DFT results

compound & case & method & remark & result \\
\hline
amorphous Co–Nb–Fe (65 at.% Co, 20 at.% Nb and 15 at.% Fe) & - & r²SCAN & a learned potential made the glass; some cells are partly ordered & volumetric mass density 8.72 g/cm3 \\
amorphous LaZrTiO$_{x}$ (La:Zr:Ti = 40:31:29) & - & r2SCAN+rVV10 & a learned potential made the glass & harmonic heat capacity at 500 K 0.500 J/(g K); harmonic heat capacity at 600 K 0.514 J/(g K) \\
amorphous Na$_{2}$O-La$_{2}$O$_{3}$-B$_{2}$O$_{3}$ (49 mol% Na$_{2}$O and 1 mol% La$_{2}$O$_{3}$, balance B$_{2}$O$_{3}$) & - & r2SCAN+rVV10 & a learned potential made the glass & harmonic heat capacity at 100 K 0.463 J/(g K); harmonic heat capacity at 150 K 0.641 J/(g K); harmonic heat capacity at 200 K 0.770 J/(g K); harmonic heat capacity at 250 K 0.871 J/(g K); harmonic heat capacity at 300 K 0.954 J/(g K); harmonic heat capacity at 400 K 1.08 J/(g K) \\
amorphous lanthanum aluminum oxide (Al/(La+Al) = 0.35) & - & r2SCAN+rVV10 & a learned potential made the glass & volumetric mass density 5.39 g/cm3 \\
amorphous InGaSiO$_{x}$ (In:Ga:Si = 57:33:10) & - & r2SCAN+rVV10 & a learned potential made the glass & harmonic heat capacity at 500 K 0.486 J/(g K); harmonic heat capacity at 600 K 0.503 J/(g K) \\
Zr0.32Ta0.27Al0.26Hf0.15Ox glass & - & r2SCAN+rVV10 & a learned potential made the glass & clamped-ion relative permittivity 4.20; ε$_{static}$ 18.5 \\
amorphous Zn/In-doped SnO$_{2}$ (14 cation % Zn and 10 cation % In) & - & r2SCAN+rVV10 & a learned potential made the glass; this method failed its lab check; its conductivities tend to be low & κ$_{AF}$(100 K) 0.451 W/m-K; κ$_{AF}$(150 K) 0.604 W/m-K; κ$_{AF}$(200 K) 0.711 W/m-K; κ$_{AF}$(250 K) 0.786 W/m-K; κ$_{AF}$(400 K) 0.903 W/m-K; κ$_{AF}$(500 K) 0.938 W/m-K \\
amorphous SiNO (atomic ratio Si:N:O = 36.4:18.2:45.5) & substitutional As on the Si site ($\mathrm{As_{Si}}$), mean value for the sites sampled & HSE06 & this method failed its lab check in oxides; a learned potential made the glass; HSE06 spreads holes too much in silica & effective U for charge state 0 -0.68 eV \\